Relaxed structures from a DFT study of an ordered monolayer of the alkyne C10H18 (R-C≡CH → RCC* + ½ H2, R = octyl) on bare Rh(111)

They can include metastable forms, forms that only their symmetry keeps from distorting, and reference structures, such as a clean host or a free molecule. Many lattices were held, and may come from another functional. Learned potentials proposed many of the starting structures, and made any amorphous part.

A slab (10 C, 17 H and 12 Rh atoms), relaxed in rev-vdW-DF2 with the first 6 atoms held:
39
Lattice="0 4.6394 0 -4.0178 -2.3197 0 0 0 36" pbc="T T F"
Rh -1.339 -0.773 1
Rh -2.679 1.546 1
Rh 0 1.546 1
Rh -2.679 -1.547 3.187
Rh -1.339 0.773 3.187
Rh 0 3.093 3.187
Rh -4.004 2.299 5.347
Rh -2.668 0.01 5.378
Rh -1.339 2.309 5.359
Rh -1.406 -0.786 7.543
Rh -0.034 1.596 7.541
Rh -2.686 1.555 8.016
C -0.282 0.089 8.892
C -1.076 1.152 9.355
C -1.029 1.834 10.695
H -1.811 2.609 10.747
H -0.059 2.37 10.758
H -0.324 0.135 11.845
H -2.088 0.284 11.793
C -1.152 0.869 11.882
C -1.135 1.621 13.213
H -1.995 2.32 13.247
H -0.23 2.259 13.257
H -0.299 0.03 14.424
H -2.067 0.068 14.408
C -1.169 0.717 14.446
C -1.164 1.506 15.755
H -2.047 2.177 15.779
H -0.281 2.175 15.774
H -2.04 -0.044 16.992
H -0.272 -0.03 16.995
C -1.161 0.632 17.009
C -1.17 1.443 18.306
H -2.06 2.101 18.314
H -0.296 2.122 18.314
H -2.039 -0.091 19.593
H -0.262 -0.065 19.597
C -1.16 0.575 19.563
H -1.171 1.186 20.478

A slab (10 C, 17 H and 12 Rh atoms), relaxed in rev-vdW-DF2 with the first 6 atoms held:
39
Lattice="0 4.6394 0 -4.0178 -2.3197 0 0 0 36" pbc="T T F"
Rh -1.339 -0.773 1
Rh -2.679 1.546 1
Rh 0 1.546 1
Rh -2.679 -1.547 3.187
Rh -1.339 0.773 3.187
Rh 0 3.093 3.187
Rh -0.023 -0.001 5.345
Rh -2.669 -0.011 5.382
Rh -1.348 2.329 5.361
Rh -4.002 -0.701 7.535
Rh -2.629 1.55 7.548
Rh -1.341 -0.77 7.987
C -3.83 -2.12 8.882
C -2.518 2.709 9.343
H -0.937 2.008 10.583
C -1.933 2.47 10.704
H -2.962 0.637 11.236
H -1.74 3.462 11.159
C -2.796 1.644 11.66
H -3.795 2.113 11.746
H -1.161 1.05 12.946
C -2.142 1.556 13.038
H -1.913 2.582 13.388
H -3.17 -0.196 13.808
C -2.975 0.852 14.108
H -3.968 1.338 14.177
H -1.317 0.373 15.411
C -2.297 0.886 15.477
H -2.064 1.939 15.733
H -3.319 -0.798 16.387
C -3.111 0.267 16.612
H -0.083 3.082 16.669
H -1.428 -0.132 17.901
C -2.408 0.377 17.965
H -2.179 1.44 18.167
H -3.454 -1.267 18.95
C -3.213 -0.205 19.126
H -0.15 2.651 19.257
H -2.66 -0.14 20.076

A slab (10 C, 17 H and 12 Rh atoms), relaxed in rev-vdW-DF2 with the first 6 atoms held:
39
Lattice="0 4.6394 0 -4.0178 -2.3197 0 0 0 36" pbc="T T F"
Rh -1.339 -0.773 1
Rh -2.679 1.546 1
Rh 0 1.546 1
Rh -2.679 -1.547 3.187
Rh -1.339 0.773 3.187
Rh 0 3.093 3.187
Rh -2.666 0.007 5.331
Rh -4.011 -2.311 5.384
Rh -1.33 2.32 5.387
Rh -0.036 1.527 7.607
Rh -2.688 1.562 7.594
Rh -1.335 3.852 7.596
C -2.601 0.036 8.911
C -3.659 -0.453 9.559
C -0.302 1.621 10.849
H -1.306 2.094 10.815
H -0.513 0.534 10.923
H -3.374 0.879 11.998
H -2.527 -0.673 12.07
C -3.535 -0.214 12.074
H -0.399 0.674 13.434
C -0.237 1.77 13.379
H -1.25 2.22 13.365
H -2.497 -0.531 14.643
C -3.512 -0.086 14.631
H -3.359 1.011 14.585
C -0.222 1.876 15.927
H -1.233 2.329 15.916
H -0.386 0.78 15.964
H -2.491 -0.454 17.206
C -3.502 0.001 17.189
H -3.336 1.097 17.151
H -0.402 0.875 18.51
C -0.226 1.967 18.479
H -1.23 2.432 18.455
C -3.503 0.086 19.741
H -3.284 1.167 19.718
H -2.54 -0.442 19.841
H -0.074 2.203 20.649

A slab (20 C, 34 H and 28 Rh atoms), relaxed in rev-vdW-DF2 with the first 14 atoms held:
82
Lattice="-6.6964 -6.9591 0 4.0178 -2.3197 0 0 0 36" pbc="T T F"
Rh -2.678 -7.732 1
Rh -4.018 -5.413 1
Rh -1.339 -5.413 1
Rh -2.679 -3.093 1
Rh 0 -3.093 1
Rh 2.679 -3.093 1
Rh 1.339 -0.773 1
Rh -5.357 -6.186 3.187
Rh -2.678 -6.186 3.187
Rh 0 -6.186 3.187
Rh -1.339 -3.866 3.187
Rh 1.339 -3.866 3.187
Rh 0 -1.546 3.187
Rh 2.679 -1.546 3.187
Rh -1.329 -6.964 5.345
Rh -4.031 -6.967 5.354
Rh -2.674 -4.629 5.36
Rh 0.017 -4.647 5.353
Rh -1.339 -2.33 5.371
Rh 1.344 -2.311 5.393
Rh 0.004 -0.023 5.35
Rh -2.703 -7.66 7.53
Rh -4.047 -5.395 7.511
Rh -1.415 -5.451 7.551
Rh 2.618 -3.106 7.564
Rh -0.026 -3.047 7.575
Rh -5.354 -7.709 8.021
Rh -2.693 -3.109 7.983
C -0.271 -4.592 8.907
C 3.745 -2.213 8.905
C -3.695 -8.057 9.337
C -1.091 -3.55 9.353
H -3.948 -6.23 10.384
H -1.664 -1.87 10.508
C -3.635 -7.266 10.606
H -1.503 -6.893 10.597
C -1.256 -2.879 10.684
H 0.832 -2.386 10.948
H -2.048 -3.428 11.234
H -4.402 -7.668 11.298
C -2.273 -7.247 11.309
H -1.991 -8.273 11.606
C -0.004 -2.768 11.563
H 0.297 -3.765 11.934
H -2.607 -5.315 12.199
H -0.528 -0.817 12.309
C -2.322 -6.332 12.53
H -0.199 -5.924 12.674
C -0.282 -1.814 12.727
H -3.139 -6.664 13.202
H 1.787 -1.383 13.22
C -1.027 -6.248 13.335
H -1.197 -2.143 13.259
H -0.749 -7.255 13.703
C 0.852 -1.665 13.741
H -1.404 -4.277 14.135
H 1.058 -2.642 14.218
H -2.376 -8.934 14.317
C -1.157 -5.287 14.516
H 0.949 -4.87 14.822
C 0.534 -0.62 14.811
H -2.028 -5.593 15.129
H -4.114 -7.076 15.301
H -0.394 -0.912 15.341
C 0.073 -5.198 15.417
C -5.043 -7.366 15.831
H -3.69 -3.884 15.801
H -0.404 -3.242 16.197
H 1.882 -1.365 16.336
H -1.612 -7.676 16.365
C -0.137 -4.24 16.591
C -5.379 -6.304 16.878
H 1.961 -3.767 16.967
H -1.015 -4.577 17.174
H -6.296 -6.605 17.419
H -3.324 -5.749 17.364
C 1.073 -4.122 17.516
C -4.248 -6.064 17.878
H 1.329 -5.096 17.963
H 0.882 -3.414 18.339
H -4.013 -6.983 18.44
H -4.51 -5.282 18.607

A slab (20 C, 34 H and 28 Rh atoms), relaxed in rev-vdW-DF2 with the first 14 atoms held:
82
Lattice="-6.6964 -6.9591 0 4.0178 -2.3197 0 0 0 36" pbc="T T F"
Rh -2.678 -7.732 1
Rh -4.018 -5.413 1
Rh -1.339 -5.413 1
Rh -2.679 -3.093 1
Rh 0 -3.093 1
Rh 2.679 -3.093 1
Rh 1.339 -0.773 1
Rh -5.357 -6.186 3.187
Rh -2.678 -6.186 3.187
Rh 0 -6.186 3.187
Rh -1.339 -3.866 3.187
Rh 1.339 -3.866 3.187
Rh 0 -1.546 3.187
Rh 2.679 -1.546 3.187
Rh -1.332 -6.972 5.348
Rh 0.012 -4.657 5.348
Rh 1.344 -2.317 5.329
Rh -4.021 -6.95 5.4
Rh -2.689 -4.651 5.364
Rh -1.33 -2.334 5.366
Rh -0.005 -0.006 5.387
Rh -1.331 -5.367 7.549
Rh -2.655 -3.12 7.517
Rh -5.397 -7.697 7.6
Rh -2.72 -7.747 7.561
Rh -0.025 -3.141 7.624
Rh 2.658 -3.114 7.62
Rh -3.988 -5.425 7.994
C -1.475 -6.776 8.914
C 1.284 -2.129 8.92
C 1.332 -3.432 9.283
C -2.794 -6.619 9.354
H -2.37 -3.026 10.143
H -4.527 -6.979 10.515
C 1.437 -4.311 10.478
C -3.442 -6.88 10.677
H -2.898 -8.979 10.779
H -0.688 -4.582 10.781
H 2.328 -3.989 11.054
H -3.308 -5.972 11.3
C 0.203 -4.34 11.39
C -2.937 -8.102 11.456
H -1.905 -7.928 11.813
H 0.035 -3.338 11.831
H -3.485 -4.054 11.99
H 1.806 -1.621 12.224
C 0.397 -5.391 12.483
C -3.88 -8.373 12.629
H -1.698 -5.669 12.971
H -2.674 -2.872 13.022
H -0.671 -1.169 12.989
H -3.985 -7.445 13.226
C -0.739 -5.501 13.498
C 3.224 -2.55 13.565
H -6.498 -6.975 14.007
H -4.442 -5.27 13.951
H -0.852 -4.541 14.038
H 1.205 -2.955 14.221
C -0.5 -6.63 14.502
C 2.195 -2.76 14.677
H -3.532 -4.165 14.985
H -2.565 -6.894 15.104
H -1.381 -2.518 15.095
H 2.079 -1.813 15.242
C -1.575 -6.753 15.581
C -1.489 -1.566 15.654
H -5.271 -6.529 16.002
H -1.642 -5.801 16.141
H -0.504 -1.376 16.121
H 0.486 -4.233 16.269
C -5.331 -5.577 16.563
C 1.469 -4.058 16.744
H -4.338 -5.436 17.027
H -3.379 -8.166 17.221
H -2.167 -3.839 17.189
H 1.369 -3.107 17.302
C -2.377 -8.01 17.655
C -2.238 -2.874 17.718
H -1.277 -2.707 18.231
H -2.42 -7.091 18.263
H -6.189 -6.531 18.337
H 1 -5.292 18.489

A slab (20 C, 34 H and 28 Rh atoms), relaxed in rev-vdW-DF2 with the first 14 atoms held:
82
Lattice="-6.6964 -6.9591 0 4.0178 -2.3197 0 0 0 36" pbc="T T F"
Rh -2.678 -7.732 1
Rh -4.018 -5.413 1
Rh -1.339 -5.413 1
Rh -2.679 -3.093 1
Rh 0 -3.093 1
Rh 2.679 -3.093 1
Rh 1.339 -0.773 1
Rh -5.357 -6.186 3.187
Rh -2.678 -6.186 3.187
Rh 0 -6.186 3.187
Rh -1.339 -3.866 3.187
Rh 1.339 -3.866 3.187
Rh 0 -1.546 3.187
Rh 2.679 -1.546 3.187
Rh -1.331 -6.973 5.348
Rh 0.012 -4.658 5.346
Rh 1.344 -2.318 5.329
Rh -4.022 -6.951 5.4
Rh -2.689 -4.652 5.364
Rh -1.33 -2.335 5.363
Rh -0.004 -0.007 5.387
Rh -1.331 -5.364 7.548
Rh -2.657 -3.118 7.515
Rh -5.397 -7.698 7.604
Rh -2.719 -7.746 7.561
Rh -0.026 -3.137 7.619
Rh 2.657 -3.113 7.617
Rh -3.987 -5.424 7.991
C -1.472 -6.773 8.91
C 1.288 -2.132 8.921
C 1.32 -3.437 9.278
C -2.79 -6.619 9.351
H -2.421 -3.047 10.12
H -4.521 -6.947 10.524
C 1.412 -4.33 10.465
H -2.931 -8.99 10.745
C -3.434 -6.879 10.677
H -0.715 -4.561 10.776
H 2.314 -4.034 11.037
H -3.266 -5.984 11.31
C -2.955 -8.125 11.435
C 0.182 -4.341 11.383
H -1.921 -7.976 11.798
H 0.036 -3.341 11.834
H -3.54 -4.067 11.958
H 1.779 -1.623 12.194
C 0.363 -5.408 12.464
C -3.905 -8.394 12.603
H -0.732 -1.202 12.948
H -1.733 -5.655 12.967
H -2.701 -2.911 12.998
H -3.999 -7.47 13.21
C -0.767 -5.511 13.487
C 3.18 -2.584 13.531
H -4.501 -5.292 13.904
H -6.539 -7.029 13.972
H -0.857 -4.557 14.042
H 1.155 -2.961 14.185
C -0.535 -6.66 14.471
C 2.148 -2.784 14.642
H -3.559 -4.219 14.944
H -2.598 -6.887 15.098
H -1.459 -2.551 15.052
H 2.049 -1.839 15.212
C -1.598 -6.784 15.562
C 2.463 -3.92 15.614
H -5.342 -6.577 15.919
H -1.63 -5.845 16.15
H -0.568 -1.427 16.084
H 0.414 -4.23 16.223
C -5.368 -5.64 16.509
C 1.399 -4.081 16.701
H -4.363 -5.537 16.958
H -2.281 -3.874 17.123
H -3.411 -8.187 17.197
H 1.319 -3.134 17.269
C -2.397 -8.079 17.616
C -2.335 -2.914 17.664
H -1.372 -2.773 18.183
H -2.398 -7.182 18.258
H -6.223 -6.631 18.263
H 0.897 -5.326 18.43

A slab (10 C, 17 H and 16 Rh atoms), relaxed in rev-vdW-DF2 with the first 8 atoms held:
43
Lattice="-2.6785 -4.6394 0 4.0178 -2.3197 0 0 0 36" pbc="T T F"
Rh 1.339 -5.413 1
Rh 0 -3.093 1
Rh 2.679 -3.093 1
Rh 1.339 -0.773 1
Rh -1.339 -3.866 3.187
Rh 1.339 -3.866 3.187
Rh 0 -1.547 3.187
Rh 2.679 -1.547 3.187
Rh 1.341 -6.953 5.363
Rh 0.013 -4.656 5.354
Rh 2.673 -4.648 5.371
Rh 1.348 -2.329 5.356
Rh 2.663 -3.072 7.527
Rh 1.276 -0.811 7.549
Rh -0.014 -3.022 7.567
Rh 1.358 -5.415 7.996
C -0.252 -4.589 8.881
C -1.038 -3.521 9.354
H 1.89 -3.468 10.269
H -0.397 -0.93 10.534
C -1.07 -2.976 10.753
C 2.731 -3.789 10.912
H -1.887 -3.514 11.275
H -0.138 -3.278 11.267
H 1.403 -1.562 11.967
H 0.431 -5.997 12.347
C 2.446 -3.423 12.37
C 2.209 -1.934 12.628
H 1.554 -3.987 12.707
H -0.743 -1.455 13.013
H -1.774 -4.373 13.777
C 1.859 -1.655 14.092
H -0.064 -4.271 14.203
C -0.999 -4.816 14.433
H 0.933 -2.204 14.351
H 2.648 -2.083 14.741
H 1.826 -4.897 15.57
C -1.377 -4.576 15.897
H 0.343 -0.443 16.111
C -1.489 -3.092 16.247
H -0.513 -2.591 16.152
H -0.626 -5.057 16.551
H 2.175 -5.261 17.278

A slab (10 C, 17 H and 16 Rh atoms), relaxed in rev-vdW-DF2 with the first 8 atoms held:
43
Lattice="-2.6785 -4.6394 0 4.0178 -2.3197 0 0 0 36" pbc="T T F"
Rh 1.339 -5.413 1
Rh 0 -3.093 1
Rh 2.679 -3.093 1
Rh 1.339 -0.773 1
Rh -1.339 -3.866 3.187
Rh 1.339 -3.866 3.187
Rh 0 -1.547 3.187
Rh 2.679 -1.547 3.187
Rh 1.341 -6.952 5.362
Rh 0.013 -4.656 5.352
Rh 2.672 -4.647 5.369
Rh 1.349 -2.329 5.357
Rh 2.664 -3.073 7.526
Rh -0.013 -3.026 7.558
Rh 1.274 -0.811 7.552
Rh 1.358 -5.416 7.99
C -0.25 -4.588 8.881
C -1.033 -3.517 9.347
H 1.908 -3.447 10.217
H -0.383 -0.911 10.521
C -1.07 -2.956 10.739
C 2.735 -3.767 10.881
H -1.892 -3.484 11.262
H -0.143 -3.254 11.264
H 1.411 -1.517 11.895
H 0.431 -5.977 12.328
C 2.418 -3.392 12.328
H 1.512 -3.946 12.643
C 2.192 -1.902 12.58
H -0.791 -1.432 12.992
H -1.745 -4.304 13.695
C 1.8 -1.624 14.032
H -0.056 -4.272 14.203
H 0.846 -2.141 14.25
C -1.02 -4.784 14.381
H 2.547 -2.085 14.705
H 1.847 -4.827 15.498
C -1.458 -4.546 15.827
H 0.233 -0.375 15.987
C -1.525 -3.065 16.198
H -0.523 -2.607 16.16
H -0.76 -5.067 16.508
H 2.097 -5.233 17.214

A slab (10 C, 17 H and 16 Rh atoms), relaxed in rev-vdW-DF2 with the first 8 atoms held:
43
Lattice="2.6785 4.6394 0 -5.3571 0 0 0 0 36" pbc="T T F"
Rh -2.679 1.546 1
Rh 0 1.546 1
Rh -1.339 3.866 1
Rh 1.339 3.866 1
Rh -4.018 0.773 3.187
Rh -1.339 0.773 3.187
Rh -2.679 3.093 3.187
Rh 0 3.093 3.187
Rh -4.011 2.324 5.34
Rh -5.342 0.002 5.368
Rh -2.662 0.011 5.393
Rh -1.326 2.332 5.369
Rh -1.316 3.873 7.521
Rh -2.631 1.549 7.645
Rh -0.011 1.536 7.609
Rh 1.365 3.9 7.647
C 1.196 2.195 8.932
C -3.074 2.911 9.308
H -1.689 4.181 10.308
H -0.911 1.765 10.469
C -2.374 3.347 10.549
C -1.574 2.224 11.226
H -3.136 3.754 11.244
H -2.262 1.428 11.57
H -0.142 3.62 12.03
H -4.473 1.348 12.203
C -0.74 2.759 12.389
C 0.205 1.721 12.994
H -1.405 3.16 13.178
H -0.376 0.841 13.336
H 1.596 3.158 13.816
H -2.664 0.9 13.994
C 1.025 2.272 14.161
C -3.366 1.258 14.772
H 0.34 2.644 14.946
H -3.932 0.364 15.101
H -2.007 2.705 15.627
H -0.895 0.426 15.817
C -2.574 1.813 15.956
C -1.616 0.791 16.566
H -3.279 2.172 16.728
H 0.512 4.553 16.946
H -1.044 1.216 17.405
